Calculated properties

DFT (PBEsol) predicts that monoclinic Al2O3 (No. 12) has a min. optical phonon freq. at Γ (imag. as negative) of 63.76 1/cm, a mean clamped-ion dielectric constant of 3.278 and an orientationally averaged refractive index in the long-wavelength limit of 1.810. In the lab, Al2O3 (phase not stated) shows an electronic permittivity of 3.05 and a refractive index of 1.8 (rounded).
SevenNet-l3i5 (machine-learned potential) predicts that cubic HfAuLi2 (No. 216) (with the lattice vectors of HfAuZn2) has a min. optical phonon freq. at Γ (imag. as negative) of 98.56 1/cm.
r2SCAN+D3(BJ) gives trigonal In2GaTeSe2 (No. 156) (ε_[11-20] = +1.6%, uniaxial) a min. optical phonon freq. at Γ (imag. as negative) of 13.20 1/cm.
PET-OMAD-S+D3(BJ) (machine-learned potential) gives Ag2ZnSnS4 (Pc) a min. optical phonon freq. at Γ (imag. as negative) of 27.15 1/cm.
MACE-MPA-0 (machine-learned potential) gives Ir3Pd3Ge2Si (Amm2) a min. optical phonon freq. at Γ (imag. as negative) of 33.28 1/cm.
PBEsol+D4 predicts that tetragonal MgSe (No. 136) (biaxially strained by +1.6% in the (100) plane) has a min. optical phonon freq. at Γ (imag. as negative) of 34.56 1/cm, a mean clamped-ion dielectric constant of 4.745 and an orientationally averaged refractive index in the long-wavelength limit of 2.178. When unstrained MgSe (phase not stated) is measured, the refractive index is 2.42 (at 589 nm). When unstrained MgSe (rock salt, Fm-3m) is measured, the electronic permittivity is 5.9.
DFT (PBEsol) predicts that BaAlSb2O8 (P-3m1) has a min. optical phonon freq. at Γ (imag. as negative) of -75.51 1/cm.
r2SCAN+D3(BJ) predicts that triclinic H2InCl5 (No. 1) has a min. optical phonon freq. at Γ (imag. as negative) of 47.41 1/cm.
r2SCAN meta-GGA gives orthorhombic KCN (No. 62) a min. optical phonon freq. at Γ (imag. as negative) of 16.51 1/cm.
HSE06 hybrid DFT predicts that hexagonal Ti6HfAl (No. 187) (biaxially strained by +0.5% in the (0001) plane) has a min. optical phonon freq. at Γ (imag. as negative) of -78.43 1/cm.
DFT (PBEsol) gives MnSn (P213) a min. optical phonon freq. at Γ (imag. as negative) of 99.35 1/cm.
r2SCAN meta-GGA gives orthorhombic BaSeBr (No. 71) (ε_[010] = -4.5%, uniaxial) a min. optical phonon freq. at Γ (imag. as negative) of 42.36 1/cm, a mean clamped-ion dielectric constant of 3.712 and an orientationally averaged refractive index in the long-wavelength limit of 1.927.
PET-MAD-S 1.6 (machine-learned potential) gives Zr2BTe (P63/mmc) a min. optical phonon freq. at Γ (imag. as negative) of 88.38 1/cm.
DFT (PBEsol) predicts that monoclinic ordered Mg0.75Hg0.25O (No. 12) has a min. optical phonon freq. at Γ (imag. as negative) of 84.12 1/cm.
DFT (PBEsol) predicts that orthorhombic PbZn3SSe3 (No. 25) (with the lattice vectors of PbCd3SSe3) has a min. optical phonon freq. at Γ (imag. as negative) of -66.37 1/cm.
DFT (PBEsol) gives rhombohedral ordered Ge2.5Si0.5N4 (No. 166) a min. optical phonon freq. at Γ (imag. as negative) of 149.7 1/cm, a mean clamped-ion dielectric constant of 6.624, an orientation-averaged phonon thermal conductivity at room temperature of 48.36 W/(m·K), a κ_lat ⊥ c at room temperature of 48.01 W/(m·K), an isotopically pure lattice thermal conductivity κ_pure at room temperature, averaged over x, y and z of 51.60 W/(m·K) and an orientationally averaged refractive index in the long-wavelength limit of 2.574.
MACE-MPA-0 (machine-learned potential) gives BaNi3O4 (Cmmm) (remark: doubtful: it relaxed to a cell whose proportions differ from the given one's by over 8%) a min. optical phonon freq. at Γ (imag. as negative) of 79.20 1/cm.
MACE-MPA-0 (machine-learned potential) gives Ta6O (C2/m) (at 5 GPa) a min. optical phonon freq. at Γ (imag. as negative) of 90.89 1/cm.
HSE06 hybrid DFT gives Cs2SrMg2S4 (C2/m) (+1.6% biaxial strain in the (001) plane, other dimensions held) a min. optical phonon freq. at Γ (imag. as negative) of 32.56 1/cm.
HSE06 hybrid DFT predicts that trigonal Nb2CuCS2 (No. 156) has a min. optical phonon freq. at Γ (imag. as negative) of 88.64 1/cm.
DFT (PBEsol) gives rhombohedral SrGaB2O6 (No. 148) (biaxially strained by -1% in the (0001) plane) a min. optical phonon freq. at Γ (imag. as negative) of 121.0 1/cm.
PET-MAD-S 1.6 (machine-learned potential) predicts that orthorhombic Ag4Si (No. 65) has a min. optical phonon freq. at Γ (imag. as negative) of 76.64 1/cm.
r2SCAN+D3(BJ) predicts that trigonal Nb3Sn2S5Se5 (No. 156) has a min. optical phonon freq. at Γ (imag. as negative) of 15.76 1/cm.
DFT (PBEsol) gives hexagonal Ru5Ni (No. 187) (ε = +3.6% along [1-100], all other strain components zero) a min. optical phonon freq. at Γ (imag. as negative) of 79.82 1/cm.
r2SCAN meta-GGA gives rhombohedral La2CoSi (No. 160) a min. optical phonon freq. at Γ (imag. as negative) of 67.11 1/cm.
HSE06 hybrid DFT predicts that ZnHgS2 (Pmn21) (-1.5% biaxial strain in the (001) plane) has a min. optical phonon freq. at Γ (imag. as negative) of 20.19 1/cm.
HISS predicts that PtZn2Ga (P4/mmm) has a min. optical phonon freq. at Γ (imag. as negative) of 92.48 1/cm.
DFT (PBEsol) gives PbSn4Se5 (C2/m) a min. optical phonon freq. at Γ (imag. as negative) of 29.55 1/cm.
rVV10 predicts that trigonal Zr2SSeTe2 (No. 156) (biaxially strained by -1% in the (0001) plane) has a min. optical phonon freq. at Γ (imag. as negative) of 23.79 1/cm.
r2SCAN meta-GGA gives tetragonal Rb2ZnCl4 (No. 139) a min. optical phonon freq. at Γ (imag. as negative) of 57.63 1/cm.
vdW-DF-cx gives tetragonal Ca2IrGaN (No. 123) a min. optical phonon freq. at Γ (imag. as negative) of -42.37 1/cm.
HSE06+D3(BJ) gives WMoS3Te (P3m1) a min. optical phonon freq. at Γ (imag. as negative) of 40.16 1/cm.